Calculated properties

PtS2Br6 (P-1), anion: Br by r2SCAN+rVV10 => energy of hydrolysis to HBr 0.03 eV per H₂O
Li3BeBrF4 (R3m), anion: Br by r2SCAN meta-GGA => energy of hydrolysis to HBr 0.01 eV per H₂O